{"formula": "monoclinic W3S4Se2", "sg": "No. 8", "xc": "PET-OMAD-S (machine-learned potential)", "remark": "doubtful: it includes the strain energy of another functional's geometry", "energy of formation [eV/atom]": -0.80}